- ordered Hf0.5Zr0.5O2 (#2): r²SCAN+rVV10 net spin moment 0.00 μ_B/atom
- Hf1 Se1 Te1 (#12): r²SCAN+rVV10 cell volume per atom 28.3 Å³ per atom
- Cs1 Lu1 O2 (#194): r2SCAN net spin moment 0.00 μ_B/atom
- C19 Sc11 V8 (#160): r2SCAN (remark: the magnetic order is undecided) maximum local magnetic moment 0.12 μ_B, net magnetization 0.01 T, abs((N_↑ − N_↓)/(N_↑ + N_↓)) at EF 10 %, energy advantage of parallel spin alignment over the best alternative arrangement 1 meV per magnetic atom
- tin(II) phosphite (#147): r2SCAN ΔHf -1.60 eV per atom
- As2 Ca5 O2 (#46): r2SCAN computed bandgap 2.01 eV
- Ir1 Lu2 O6 (#136): r2SCAN D_calc 9.16 g/cm3, ΔE vs. competing phases 60 meV/atom, cohesive energy per atom 6.07 eV per atom
- Sc1 Te3 (#11): vdW-DF-cx D_calc 6.26 g/cm3, ΔE vs. competing phases 60 meV/atom, D(EF) 0.37 per eV per atom
- Ga1 Gd2 O7 Ta1 (#74): r2SCAN bulk elastic modulus 193 GPa
- Hf1 O4 Sn1 (#65): r²SCAN+rVV10 ΔHf -2.88 eV per atom
- CsBaRu4As4 (P4/mmm): r2SCAN cell volume per atom 23.0 Å³ per atom
- Ge9 Mg6 N16 (#1): HSE06 computed lowest direct bandgap 2.98 eV